Simulation summary

Q: What does PET-OMat-S (machine-learned potential) give for the ordered CaSn0.5Ge0.5 (010) surface [#38] (4.7 Å film)?
A: The surface energy γ is 0.70 J/m².

Q: What does PBE give for a neutral O vacancy defect (site 1 of 3) in ordered Ba0.5Sr0.5RuO3 [#44] (30-atom cell)?
A: The near-Fermi-level density of states (DOS, window half-width ≈ 0.4 eV) is 0.551 states/eV per atom, the spin polarisation of the electronic states near the Fermi level is -14.58 %, the net spin magnetic moment per cell is 11 μB and the highest spin moment of any atom is 1.214 μB.

Task: estimate the PBEsol result for a Sb substitutional on Si in Si2CO6 [#5] (25% Sb).
Answer: net spin magnetic moment per cell 1 μB and highest spin moment of any atom 0.164 μB

Q: What does PBEsol give for the fcc Ru (001) surface (15.2 Å film)?
A: The near-Fermi-level density of states (DOS, window half-width ≈ 0.2 eV) is 1.349 states/eV per atom.

Q: What does MACE-MPA-0 (machine-learned potential) give for a Ta substitutional on Hf in HfOs2 [#194] (1 in 12)?
A: The ΔE_sub is 0.92 eV.

Q: What does PBEsol give for Be4CuCd [F-43m] (remark: doubtful)?
A: The near-Fermi-level density of states (DOS, window half-width ≈ 0.4 eV) is 0.152 states/eV per atom.

Q: What does HSE06@PBE give for the (0001) surface of Ga3NO3 [P63/m] (4.7 Å film)?
A: The theoretical energy band gap is 2.13 eV.

Q: What does PBE+D3(BJ) give for the ordered Ga0.2Al0.8P (11-20) surface [#160] (5.8 Å film) (remark: doubtful: it includes the strain energy of another functional's geometry)?
A: The surface energy γ is 1.18 J/m².

Q: What does PBEsol give for a neutral Al-on-As antisite (next to 2 Al and 2 Ga) in ordered In0.5Ga0.25Al0.25As [#25] (32-atom cell, from the pure elements)?
A: The formation energy is 2.78 eV.

Q: What does rev-vdW-DF2 give for Pb3GeSe4 [I4/mmm]?
A: The formation energy from the elements is -0.46 eV per atom.

Task: estimate the PBE result for ordered Hf0.5Ti0.5O2 [#51].
Answer: cell length a 3.929 Å, unit-cell edge length b 3.911 Å and c lattice constant 10.16 Å

As measured, the (100) surface of Sn (I41/amd) has a work function of 4.4 eV ((100) face).
Q: What does PBE give for the (100) face of white tin (Sn) (17.8 Å film)?
A: The E_vac − E_F is 4.03 eV.